Calculated properties

Ti4Ge2Ni5Si (C2)
functional: DFT (PBEsol)
average distance from Si to its 10 nearest neighbors: 2.609 Å
average distance from Ni to its 10 nearest neighbors: 2.595 Å